First-principles data

[DD-RSH-CAM] cubic SrTiO3 (Pm-3m), Ru on Sr's site: nearest-neighbor Ru-O distance (charge state -2) = 2.09 Å, off-centre displacement of the Ru atom at charge -2 = 1.69 Å